According to DFT (r2SCAN), K2AlInSb2 in Cm (1 + 1 superlattice) has a m_e* of 0.20 m₀.
At the r2SCAN+D3(BJ) level, Lu2H2ClI3 in P3m1 shows a m_e* of 0.78 m₀.
At the DFT-PBEsol level, Cs2AuCuTeSe in Cm (1 + 1 superlattice) shows a m_e* of 0.31 m₀.
At the DFT-PBEsol level, Rb2AlGaS4 in Pm (m/n superlattice, m = 2, n = 2) shows a m_e* of 0.40 m₀.
According to hybrid DFT (HSE06), KTiO3 in C2/m has a m_e* of 1.36 m₀.
At the DFT (r2SCAN) level, Na2Cu2BrClI2 in P3m1 (m/n superlattice, m = 1, n = 1) shows a m_e* of 0.26 m₀.
At the DFT-PBEsol level, SnMgSeTe in P63mc shows a m_e* of 0.31 m₀.
At the AM05 level, LiHg2InS4 in I-4 shows a m_e* of 0.16 m₀.
According to r2SCAN+rVV10, Ba2GaNbO6 in Fm-3m (remark: doubtful) has a m_e* of 1.65 m₀.
At the DFT (r2SCAN) level, Pb2CdS3 in Immm (remark: doubtful) shows a m_e* of 0.26 m₀.
According to SOGGA, Na2SrSeS in P-3m1 (2 + 2 superlattice) has a m_e* of 0.24 m₀.
According to DFT (r2SCAN), BaSr2TeSeS in P1 (2 + 2 superlattice) (remark: doubtful) has a m_e* of 0.41 m₀.
At the TASK level, SrInSnH in P3m1 (remark: doubtful) shows a m_e* of 0.22 m₀.
At the DFT (r2SCAN) level, Sr3MgSe2S2 in P4mm (m/n superlattice, m = 4, n = 4) (remark: doubtful: the result may have an error that comes from the set-up or the analysis) shows a m_e* of 0.45 m₀.
According to DFT (r2SCAN), KCuC2 in P4/mmm has a m_e* of 0.53 m₀.
According to DFT (r2SCAN), BaInSnH in P3m1 has a m_e* of 0.05 m₀.
According to PBEsol+D3(BJ), Cd2SiGeN4 in I-4 (m/n superlattice, m = 1, n = 1) has a m_e* of 0.21 m₀.
According to GLLB-SC, MgGeSbAs in I212121 (m/n superlattice, m = 1, n = 1) has a m_e* of 0.09 m₀.
According to DFT (r2SCAN), ZnCN2 in R-3m has a m_e* of 0.67 m₀.
At the DFT (r2SCAN) level, BeHgSiGeAs4 in P2 (m/n superlattice, m = 2, n = 2) shows a m_e* of 0.24 m₀.
According to DFT-PBEsol, MgCdZn2Se4 in Pmm2 has a m_e* of 0.11 m₀.
According to DFT (r2SCAN), M-type LuTaO4 in C2/c (remark: doubtful) has a m_e* of 1.59 m₀.
According to DFT-PBEsol, β-cristobalite-type GeO2 in I-42d has a m_e* of 0.49 m₀.
According to DFT-PBEsol, Ca2MoSeO8 in P2/c (m/n superlattice, m = 2, n = 2) has a m_e* of 3.25 m₀.
According to DFT-PBEsol, Mg2Hg4S4TeSe in Cm (remark: doubtful: the gap is so narrow that the bands may be inverted) has a m_e* of 0.05 m₀.
According to DFT (r2SCAN), Ga3P2As in I-4m2 (remark: doubtful) has a m_e* of 0.31 m₀.
At the HSEsol level, SrCaAg2P2 in P-3m1 shows a m_e* of 0.87 m₀.
At the DFT (LDA) level, Bi2VSbO8 in I-4 (m/n superlattice, m = 1, n = 1) shows a m_e* of 2.66 m₀.
According to DFT (LDA), LiLuPdGe in F-43m has a m_e* of 0.31 m₀.
At the hybrid DFT (HSE06) level, CaSn2Se3 in P-3m1 shows a m_e* of 0.18 m₀.
According to SOGGA, CsScCdS3 in Cmcm (remark: doubtful) has a m_e* of 1.49 m₀.
At the DFT-PBEsol level, BaCaZn2Bi2H2 in Pm (m/n superlattice, m = 2, n = 2) shows a m_e* of 0.04 m₀.